According to HISS, FeCoNi2(10-10) surface (P-3m1, #164) (8.5 Å thin film) has a DOS within ~0.2 eV of EF of 0.267 states/eV per atom, a spin polarization near the Fermi level of -6.42 % and a largest atomic spin magnetic moment of 3.291 μ_B.
At the N12 level, the point defect Ga_Zn (site 2 of 3) in Sr2Au3Zn4Al (C222, #21) (1-in-12 replacement) shows a DOS within ~0.4 eV of EF of 0.437 states/eV per atom.